Simulation summary

At the HSE level, PbAl2Si2O8 (#147) shows a calculated band gap of 5.73 eV.
According to HSE, TaHfInC (#187) (keeping the TaNbInC lattice) has a calculated band gap of 0.00 eV.
According to HSE, In4GaNAs4 (#82) has a calculated band gap of 0.34 eV.
According to CAM-B3LYP, AuCuGa2Se4 (#82) has a calculated band gap of 3.35 eV.
At the r2SCAN+rVV10 level, K2PbGeBr6 (#146) (at 3 GPa) shows a calculated band gap of 2.09 eV.
At the GGA-PBEsol level, KGaGe (P63/mmc) shows a calculated band gap of 0.23 eV.
At the HSE level, BaBiBO4 (C2/m) shows a calculated band gap of 4.14 eV.
According to TASK, KRbLaYTe4 (#10) has a calculated band gap of 2.68 eV.